the gas-phase dissociation PH(OH) → PH + OH by PBE0-D3(BJ)//ωB97X-D3(BJ) (remark: not checked against measurements) → dissociation energy at 0 K 3.74 eV
gas-phase dissociation InMe2(NEtMe) → InMe2 + NEtMe by PBE0-D3(BJ)//ωB97X-D3(BJ) (remark: not checked against measurements) → dissociation energy at 0 K 2.51 eV
splitting of a free WOCl3 molecule into neutral WCl3 and O fragments by ωB97M-V//ωB97X-D3(BJ) (remark: not checked against measurements) → dissociation energy at 0 K 6.86 eV
the gas-phase dissociation YHEt2 → YHEt + C2H5 by PBE0-D3(BJ)//ωB97X-D3(BJ) (remark: not checked against measurements) → dissociation energy at 0 K 2.71 eV
gas-phase dissociation AuMe(N2) → Au(N2) + CH3 by ωB97M-V//ωB97X-D3(BJ) (remark: not checked against measurements; a ligand is only loosely held, with no true bond) → dissociation energy at 0 K 3.09 eV
gas-phase dissociation HfCl(OMe)2 → HfCl(OMe) + OCH3 by B2GP-PLYP-D3(BJ)//ωB97X-D3(BJ) (remark: not checked against measurements; the spin-orbit correction may lower a closed shell slightly too much) → dissociation energy at 0 K 5.09 eV
the gas-phase dissociation Ru(C6H6)(C4H6) → Ru(C4H6) + C6H6, ligand: butadiene by PBE0-D3(BJ)//ωB97X-D3(BJ) (remark: not checked against measurements) → dissociation energy at 0 K 2.99 eV
unimolecular gas-phase decomposition of IrCl3(NH2) to IrCl3 + NH2 by B2GP-PLYP-D3(BJ)//ωB97X-D3(BJ) (remark: not checked against measurements; spin-contaminated) → dissociation energy at 0 K 2.52 eV
gas-phase dissociation GeMe3(CH2tBu) → GeMe3 + CH2tBu by B2GP-PLYP-D3(BJ)//ωB97X-D3(BJ) (remark: not checked against measurements) → dissociation energy at 0 K 3.30 eV
splitting of a free ReO2Br molecule into neutral ReO2 and Br fragments by CCSD(T)//ωB97X-D3(BJ) (remark: not checked against measurements; some of this molecule's thresholds have a large triples correction) → dissociation energy at 0 K 4.15 eV
the gas-phase dissociation GaCl2(NH2) → GaCl2 + NH2 by CCSD(T)//ωB97X-D3(BJ) (remark: not checked against measurements) → dissociation energy at 0 K 3.78 eV
the gas-phase dissociation CuCl(C2H4) → Cu(C2H4) + Cl by r2SCAN-D4//ωB97X-D3(BJ) (remark: not checked against measurements) → dissociation energy at 0 K 5.35 eV
the gas-phase dissociation AlF3(NHMe2) → AlF3 + HNMe2 by r2SCAN-D4//ωB97X-D3(BJ) (remark: not checked against measurements) → dissociation energy at 0 K 1.96 eV
the gas-phase dissociation SF4Cl → SF3Cl + F by B2GP-PLYP-D3(BJ)//ωB97X-D3(BJ) (remark: not checked against measurements) → dissociation energy at 0 K 1.81 eV
unimolecular gas-phase decomposition of Nb(NH2)4 to Nb(NH2)3 + NH2 by PBE0-D3(BJ)//ωB97X-D3(BJ) (remark: not checked against measurements) → dissociation energy at 0 K 3.87 eV
the gas-phase dissociation HfCl3(OiPr) → HfCl2(OiPr) + Cl by PBE0-D3(BJ)//ωB97X-D3(BJ) (remark: not checked against measurements) → dissociation energy at 0 K 5.25 eV
unimolecular gas-phase decomposition of CuCl(OH) to CuCl + OH by PBE0-D3(BJ)//ωB97X-D3(BJ) (remark: not checked against measurements; the double hybrid and the other functionals disagree) → dissociation energy at 0 K 2.59 eV
gas-phase dissociation InMe2(O2CH) → InMe(O2CH) + CH3 by ωB97M-V//ωB97X-D3(BJ) (remark: not checked against measurements) → dissociation energy at 0 K 2.82 eV
the gas-phase dissociation C2H5F → CH3CHF + H, parent molecule: fluoroethane by CCSD(T)//ωB97X-D3(BJ) (remark: not checked against measurements) → dissociation energy at 0 K 4.21 eV
gas-phase dissociation MoF5(SMe) → MoF5 + SMe by B2GP-PLYP-D3(BJ)//ωB97X-D3(BJ) (remark: not checked against measurements) → dissociation energy at 0 K 1.62 eV
gas-phase dissociation Ru(EtCp)(dmpd) → Ru(dmpd) + EtCp, dmpd: 2,4-dimethylpentadienyl by ωB97M-V//ωB97X-D3(BJ) (remark: not checked against measurements) → dissociation energy at 0 K 5.39 eV
gas-phase dissociation GeCl2(py) → GeCl2 + pyridine, py: pyridine by ωB97M-V//ωB97X-D3(BJ) (remark: not checked against measurements) → dissociation energy at 0 K 0.96 eV
gas-phase dissociation NiCl2(thf) → NiCl2 + THF, thf: tetrahydrofuran by r2SCAN-D4//ωB97X-D3(BJ) (remark: not checked against measurements) → dissociation energy at 0 K 0.98 eV
gas-phase dissociation Zr(MeCp)(OMe) → Zr(OMe) + MeCp by r2SCAN-D4//ωB97X-D3(BJ) (remark: not checked against measurements) → dissociation energy at 0 K 4.47 eV